Computed values

[r²SCAN+rVV10] hexagonal La₂RhAs₂ (lanthanum rhodium arsenide) (P6₃/mmc, hexagonal): Re ε_r at 633 nm wavelength = 4.2, imaginary part of the dielectric function at 633 nm = 10
[r2SCAN] orthorhombic ordered Zr₀.₅Ti₀.₅Si₂ (Amm2, orthorhombic): Re ε_r at 633 nm wavelength = 11, imaginary part of the dielectric function at 633 nm = 24
[r2SCAN] rhombohedral Sr₃Re₂O₉ (strontium rhenium oxide) (R-3m, rhombohedral): Re ε_r at 633 nm wavelength = 1.5, imaginary part of the dielectric function at 633 nm = 0.09
[r2SCAN] orthorhombic HfTaGe (hafnium tantalum germanide) (Pnma, orthorhombic): Re ε_r at 633 nm wavelength = 3.6, imaginary part of the dielectric function at 633 nm = 21
[r2SCAN] monoclinic CaRh₂Sb₂ (calcium rhodium antimonide) (C2/m, monoclinic): Re ε_r at 633 nm wavelength = 1.9, imaginary part of the dielectric function at 633 nm = 17
[r²SCAN+rVV10] cubic Ca-Bi compound Ca₄Bi₃ (I-43d, cubic): Re ε_r at 633 nm wavelength = 11, imaginary part of the dielectric function at 633 nm = 1.4
[r2SCAN] orthorhombic Mg-Pd-Au compound Mg₂Pd₃Au₃ (Pmmm, orthorhombic): Re ε_r at 633 nm wavelength = -10, imaginary part of the dielectric function at 633 nm = 21
[r2SCAN] orthorhombic LaNi₂SnN (lanthanum nickel tin nitride) (Cmcm, orthorhombic): Re ε_r at 633 nm wavelength = -0.90, imaginary part of the dielectric function at 633 nm = 13